Calculated properties

According to r²SCAN+rVV10, the reaction Zn-O + NH3 → Zn-NH2 + H-O of one molecule with one Zn-O bond in vitreous InGaZnO₄ (one typical site, d(Zn–O) = 2.01 Å, ∠Zn–O–X = 107°, 118° and 127° to this bond, attacked Zn coordination 4 O, leaving O coordination 2 Zn + 2 In) (remark: a learned potential made the glass; other bonds change too; the molecule falls apart with next to no barrier) has a ZPE correction to ΔE_rxn (relative to the separated gas molecule and glass) of 0.13 eV.

According to HISS, a vacant S site near the amorphous Al₂O₃/monolayer MoS₂ interface (1.5 Å from interface 1 in monolayer MoS₂) (remark: one site in one model; a broken-symmetry spin state; the same calculation in HSE06 missed its lab check) has an E(0/-1) − Ev, 1L-MoS₂ of 1.14 eV and an E(-1/-2) − Ev, 1L-MoS₂ of 1.97 eV.